{"compound": "Ru", "space_group": "P63/mmc", "system": "randomly placed Pd atoms on Ru sites, 12.0 per 100 lattice sites", "method": "PBEsol", "shortest distance from Pd to the nearest Pd [Å]": 2.64, "shortest distance from Pd to the nearest Ru [Å]": 2.60, "shortest distance from Ru to the nearest Ru [Å]": 2.54}